r²SCAN predicts that NaNdMo2O8 (I-4) has a nearest neighbours (Mo–O) of 1.78 Å, a nearest neighbours (Nd–O) of 2.45 Å and a nearest neighbours (Na–O) of 2.50 Å. r2SCAN+rVV10 gives monoclinic TlCeS2Cl (P21/m) a nearest neighbours (Ce–Cl) of 2.61 Å, a nearest neighbours (Ce–S) of 2.68 Å and a nearest neighbours (Tl–S) of 3.20 Å. r2SCAN+U gives ZnMoF5 (P21/c) a nearest neighbours (Zn–F) of 1.91 Å and a nearest neighbours (Mo–F) of 2.03 Å. r²SCAN gives tetragonal Fe4CoRhSi2 (P-4m2) a nearest neighbours (Fe–Co) of 2.41 Å, a nearest neighbours (Fe–Fe) of 2.41 Å, a nearest neighbours (Fe–Si) of 2.43 Å and a nearest neighbours (Rh–Si) of 2.48 Å. r²SCAN gives rhombohedral NiPdPt2 (R-3m) a nearest neighbours (Ni–Pt) of 2.59 Å and a nearest neighbours (Pd–Pd) of 2.74 Å. r²SCAN gives monoclinic Ba3Au2Zn4 (C2/m) a nearest neighbours (Zn–Zn) of 2.63 Å, a nearest neighbours (Au–Zn) of 2.68 Å, a nearest neighbours (Ba–Zn) of 3.46 Å and a nearest neighbours (Ba–Au) of 3.48 Å. r2SCAN+rVV10 predicts that orthorhombic TlCeCuSe3 (Cmcm) has a nearest neighbours (Cu–Se) of 2.42 Å, a nearest neighbours (Ce–Se) of 2.84 Å and a nearest neighbours (Tl–Se) of 3.30 Å. r²SCAN gives trigonal Mg3Zn8In (P3m1) a nearest neighbours (Zn–Zn) of 2.54 Å, a nearest neighbours (Mg–Zn) of 2.98 Å and a nearest neighbours (Zn–In) of 3.04 Å. r2SCAN+U gives LaYMo2O8 (I-4) a nearest neighbours (Mo–O) of 1.85 Å, a nearest neighbours (Y–O) of 2.35 Å and a nearest neighbours (La–O) of 2.44 Å. r²SCAN predicts that Ba4Sr3Mg2 (C2/m) has a nearest neighbours (Ba–Mg) of 3.70 Å, a nearest neighbours (Sr–Mg) of 3.81 Å and a nearest neighbours (Ba–Sr) of 3.96 Å. r2SCAN+U+rVV10 predicts that tetragonal Fr4FeSbCl12 (P4/mmm) has a nearest neighbours (Sb–Cl) of 2.40 Å, a nearest neighbours (Fe–Cl) of 2.41 Å and a nearest neighbours (Fr–Cl) of 3.52 Å. r2SCAN+rVV10 gives orthorhombic LiPb2Br6 (Pnnm) a nearest neighbours (Li–Br) of 2.73 Å and a nearest neighbours (Pb–Br) of 2.92 Å.